Simulation summary

When CH<sub>3</sub>NH<sub>2</sub>* on Al/Ni-terminated NiAl(110) is calculated with rev-vdW-DF2, the shortest interfacial N–Al bond, adsorbate N to surface Al is 2.09 Å, the C–H bond length in the adsorbate is 1.10 Å, the C–N bond length in the adsorbate is 1.48 Å and the N–H bond length in the adsorbate is 1.03 Å.